compound	space group	method	result
La2IrAgZn4	Amm2, orthorhombic	r2SCAN	electrons per atom (filled shells, Ag 4d) 9.7; band centre from the Fermi level (filled shells, Ag 4d) -5.63 eV; electrons per atom (filled shells, Zn 3d) 10; band centre from the Fermi level (filled shells, Zn 3d) -7.31 eV
La5Si2BO13	Pm	r2SCAN	electrons per atom (filled shells, B 2p) 1.0; band centre from the valence band top (filled shells, B 2p) -3.91 eV; electrons per atom (filled shells, O 2p) 4.9; band centre from the valence band top (filled shells, O 2p) -2.33 eV
BaAu2GaAl	P4/nmm, tetragonal	r2SCAN	electrons per atom (filled shells, Ba 5p) 6.0; band centre from the Fermi level (filled shells, Ba 5p) -13.46 eV; electrons per atom (filled shells, Au 5d) 9.6; band centre from the Fermi level (filled shells, Au 5d) -5.04 eV; electrons per atom (filled shells, Ga 4s) 1.5; band centre from the Fermi level (filled shells, Ga 4s) -5.84 eV
NbVAl	Pnma	r2SCAN	electrons per atom (filled shells, Nb 4d) 4.4; band centre from the Fermi level (filled shells, Nb 4d) -2.22 eV; electrons per atom (filled shells, V 3d) 3.9; band centre from the Fermi level (filled shells, V 3d) -1.77 eV; electrons per atom (filled shells, Al 3p) 2.4; band centre from the Fermi level (filled shells, Al 3p) -2.80 eV